DFT results

Task: estimate the r²SCAN result for dimolybdenum phosphide (Pmmn, No. 59).
Answer: heat of formation -0.30 eV/atom

Q: What does r²SCAN+rVV10 give for Sr3Si2As4 (C2/c)?
A: The heat of formation is -1.01 eV/atom.

Task: estimate the r²SCAN result for Cs1 O2 Sc1 (I-42d, No. 122).
Answer: heat of formation -2.92 eV/atom

Task: estimate the r²SCAN+rVV10 result for Ruddlesden–Popper Cs2SnI2Cl2.
Answer: heat of formation -1.60 eV/atom

In the lab, Cd(NH3)2Cl2 (Cmmm) shows a formation enthalpy of -152 kcal/mol (298 K).
Task: estimate the r²SCAN+D4 result for Cd(NH3)2Cl2 (C2/m).
Answer: heat of formation -0.73 eV/atom

Task: estimate the r²SCAN result for AgSb2 (Pa-3).
Answer: heat of formation 0.16 eV/atom

Q: What does r²SCAN give for Li1 O7 P2 Sb1 (P21, No. 4)?
A: The heat of formation is -2.19 eV/atom.

Task: estimate the r²SCAN result for Cu3 S8 Ta2 Tl3 (C2, No. 5).
Answer: heat of formation -0.79 eV/atom